First-principles data

Within DD-RSH-CAM, Re on the In site ($\mathrm{Re_{In}}$) in GaInZnO$_4$ in R3m is found to have a nearest-neighbour Re–O distance, charge state +1 of 2.04 Å and a distance of the Re atom from the lattice site, charge +1 of 0.00 Å.